Computed values

EAM (force field) predicts that PtPb4 (P4/nbm) ((100) in-plane biaxial strain of -1.5%) has a ΔE vs. the undeformed cell of 1.095 meV atom⁻¹ and an average in-plane normal stress (+ tensile, − compressive) of -0.386 GPa.